r2SCAN molecular dynamics gives the recoil ejection of Cl from the surface of initially bare Al(111), then modified (added Cl: 10.9 per nm²) (kick along the outward normal to the Cl atom, which has 1 Cl-Al bond to the surface and is outermost, 0.83 nm² cell at 0 K, one trajectory after a recoil of 6.867 eV) a maximum attractive force on the departing Cl atom of 3.06 eV/Å, a height of the Cl atom above its initial position when the force peaks of 0.61 Å, a polar ejection angle θ as the Cl clears the surface of 13 °, an in-plane E_k of the Cl recoil as it escapes the surface of 0.06 eV, a slab kinetic energy at the moment of Cl escape of 0.79 eV and a max atomic displacement (slab atoms, at the time of Cl escape) of 0.63 Å.